Q: What does RPBE give for Co atom migration along the coincidence-matched Ir(111)/TiN(111) heterointerface with Ti-terminated TiN (16:13 lattice match, 13.9° rotation, strains of 0.8% and 0.8% in TiN) (remark: the same calculation in r2SCAN missed its lab check; an idealized interface)?
A: The migration barrier of the Co_Ir–V_Ir complex in the [-101] direction is 2.40 eV and the migration barrier of the Co_Ir–V_Ir complex in the [1-21] direction is 2.40 eV.